Computed values

Formula, Symmetry, Case, Functional, Remark, Result
Mo, Im-3m, "solute Mg on the (110) surface, unreconstructed, with the step along [1-11], on the vicinal (5 4 -1) surface with terraces 11.5 Å wide, one Mg per 8.1 Å of step, relative to Mg in place of a top-layer Mo atom in the terrace's middle", PBEsol, not checked against measurements, site energy for substitution of a step-edge Mo atom -0.27 eV; site energy E_site of an impurity substituting for an outermost-layer Mo atom at the bottom of the step 0.96 eV; site energy E_site as an adatom attached to the step edge (bulk reference for the extra host Mo atom) -0.49 eV; site energy as a terrace adatom (extra Mo atom referenced to the bulk) 0.14 eV
boron phosphide (BP), F-43m, "Na interstitial at the (111) CTB, rotation-type twin boundary, +1 charge state, with respect to its preferred bulk site on the energetically favored side of the polar interface", r²SCAN (VASP), not checked against measurements; uncertain by about 0.005 eV from the potential step across the fault, "relative energy of the site coordinated by 3 B and 3 P atoms, 0.1 Å from the fault centre towards the anion-terminated face -1.002 eV; E_site (2.3 Å from the fault midplane toward the cation face, neighbors: 4 B) 0.039 eV; relative energy of the site coordinated by 4 P and 6 B atoms, 2.3 Å from the fault centre towards the anion-terminated face 0.920 eV; defect site energy at a distance of 3.0 Å from the central plane of the fault in the anion-face direction (coordination: 4 B) 0.006 eV; site energy at 3.0 Å from the fault center toward the cation face, next to 4 P and 6 B 0.955 eV; relative energy of the site coordinated by 4 P and 6 B atoms, 4.9 Å from the fault centre towards the anion-terminated face 0.918 eV"